- titanium hafnium nitride Ti2HfN3 (space group Immm, orthorhombic): rev-vdW-DF2 density of states within about 0.2 eV of the Fermi energy 0.418 states/eV per atom
- titanium selenide TiSe2 (space group I41/amd, tetragonal): SOGGA density of states within about 0.2 eV of the Fermi energy 0.451 states/eV per atom
- In3SbSe2 (space group I4/mmm, tetragonal), +2.4% uniaxial strain along [110], other dimensions held: HSE06 density of states within about 0.2 eV of the Fermi energy 0.271 states/eV per atom, E(ε) − E(0) 3.817 meV atom⁻¹, uniaxial tensile stress (negative in compression) 2.096 GPa
- intermetallic Y3Li2Ag (space group P4/mmm, tetragonal): r2SCAN+D3(BJ)+SOC density of states within about 0.2 eV of the Fermi energy 0.811 states/eV per atom
- intermetallic Hf5Co (space group P4/mmm, tetragonal): HSE06 density of states within about 0.2 eV of the Fermi energy 0.807 states/eV per atom, Voigt–Reuss–Hill shear modulus 50.17 GPa, Young's modulus E in the Hill approximation 132.1 GPa, elastic tensor component C11 180.8 GPa, elastic tensor component C12 94.28 GPa, elastic tensor component C13 94.85 GPa
- NbCu5 (space group F-43m), on the lattice of ZrCu5: r2SCAN density of states within about 0.2 eV of the Fermi energy 0.504 states/eV per atom, orientationally averaged unscreened plasma frequency 2.094 eV, product of resistivity and electron mean free path, averaged over directions 27.14 10⁻¹⁶ Ω m²
- Y6O (space group P-31m), on the lattice of Sc6O: LDA density of states within about 0.2 eV of the Fermi energy 1.076 states/eV per atom
- intermetallic Sc2ZnAl (space group Pmma, orthorhombic): MS2 density of states within about 0.2 eV of the Fermi energy 0.618 states/eV per atom
- intermetallic VRuPtPd (space group Pmmm, orthorhombic), on the lattice of TaRuPtPd: r2SCAN density of states within about 0.2 eV of the Fermi energy 0.996 states/eV per atom, average v_F 2.926 10⁵ m/s
- Mo2Pd5Ir (space group Amm2): PBEsol density of states within about 0.2 eV of the Fermi energy 0.782 states/eV per atom
- intermetallic La2PdAl6 (space group P-3m1, trigonal): rSCAN density of states within about 0.2 eV of the Fermi energy 0.557 states/eV per atom
- aluminum carbide Al2C (space group P63/mmc, hexagonal): LDA density of states within about 0.2 eV of the Fermi energy 0.049 states/eV per atom
- PtPb3SeTe3 (space group R3m): AM05 density of states within about 0.2 eV of the Fermi energy 0.422 states/eV per atom
- intermetallic Zr3In (space group P63/mmc, hexagonal), on the lattice of Ti3In: HSE06 density of states within about 0.2 eV of the Fermi energy 0.519 states/eV per atom
- ordered Hf0.5Ti0.5Rh3 (space group P4/mmm, tetragonal): rev-vdW-DF2 density of states within about 0.2 eV of the Fermi energy 0.913 states/eV per atom
- trigonal BaSi2 (space group P-3m1): LDA density of states within about 0.2 eV of the Fermi energy 0.363 states/eV per atom, average v_F 5.945 10⁵ m/s
- intermetallic CuAl5 (space group Pmmm, orthorhombic): r2SCAN+SOC density of states within about 0.2 eV of the Fermi energy 0.332 states/eV per atom
- LuCo2BGe (space group I4mm, tetragonal), on the lattice of LaCo2BGe: LDA density of states within about 0.2 eV of the Fermi energy 0.549 states/eV per atom
- intermetallic BaSrCuZn (space group R3m, rhombohedral): LDA density of states within about 0.2 eV of the Fermi energy 0.729 states/eV per atom
- CsCl-type NiMn: HSE12 density of states within about 0.2 eV of the Fermi energy 0.120 states/eV per atom, spin polarisation near the Fermi level 100 %, maximum spin magnetic moment on a single atom 4.097 μ_B
- tungsten oxide WO2 (space group Fm-3m, cubic), -1% biaxial strain in the (001) plane: LDA density of states within about 0.2 eV of the Fermi energy 1.277 states/eV per atom, average v_F 2.105 10⁵ m/s, E(ε) − E(0) -0.287 meV atom⁻¹, avg. in-plane stress (+ = tension) 0.349 GPa
- intermetallic MgYCu2 (space group Fm-3m, cubic), on the lattice of MgScCu2: HSE06 density of states within about 0.2 eV of the Fermi energy 0.615 states/eV per atom, average v_F 6.419 10⁵ m/s
- yttrium gold silicide YAuSi (space group P-62m, hexagonal): LDA density of states within about 0.2 eV of the Fermi energy 0.190 states/eV per atom
- intermetallic Rh7Co (space group Fm-3m, cubic): HISS (remark: not the ground state) density of states within about 0.2 eV of the Fermi energy 0.568 states/eV per atom, spin polarisation near the Fermi level 12.12 %, maximum spin magnetic moment on a single atom 2.586 μ_B